{"formula": "interstitial H in amorphous In-Si-Zn oxide (In:Si:Zn = 3:1:2)", "xc": "HISS", "remark": "a learned potential made the glass; not checked against measurements; in r2SCAN it would probably ionise first at some sites; a larger cell would probably lower r2SCAN's barrier at some sites", "std. dev. over sites of the lowest single-hop barrier, H from metal to hydroxyl, charge -1 [eV]": 0.45}
{"formula": "Si vacancy near the interface of Hf₀.₅Zr₀.₅O₂/SiO₂ on Si (001)", "case": "1.7 Å inside the Si from Si/SiO₂ interface 1 (top (001) face of Si), site with 4 bonds to Si", "xc": "hybrid DFT (HSE06)", "remark": "one site in one model; one charge is only metastable; a nearby site is lower; a lower state of another sort isn't counted; the defect moves or rebonds away from this site; includes a wider rearrangement of the stack; this method missed its lab check", "ε(+2/+1) − E_VBM, Si [eV]": -0.04, "distance of the (+2/+1) trap level below EC of Si [eV]": 1.16, "trap energy ET − EV for the +2/+1 transition, with respect to the a-SiO₂ valence band [eV]": 3.93, "(+2/+1) charge transition level below the CBM of amorphous SiO₂ [eV]": 3.54, "trap energy ET − EV for the +2/+1 transition, with respect to the a-Hf₀.₅Zr₀.₅O₂ valence band [eV]": 3.07, "(+2/+1) charge transition level below the CBM of amorphous Hf₀.₅Zr₀.₅O₂ [eV]": 2.24}
{"formula": "gaseous SiMe2Br2", "case": "name: dibromodimethylsilane", "xc": "binary-encounter-Bethe (BEB) theory on Hartree-Fock orbitals with an ωB97M-V threshold", "remark": "this method missed its lab check", "peak electron-impact total ionization cross section (TICS) [Å²]": 16.2}
{"formula": "P_W in free-standing monolayer 2H-WSe₂", "xc": "rev-vdW-DF2", "remark": "not checked against measurements", "formation energy when neutral (from black P and bcc W) [eV]": 4.03}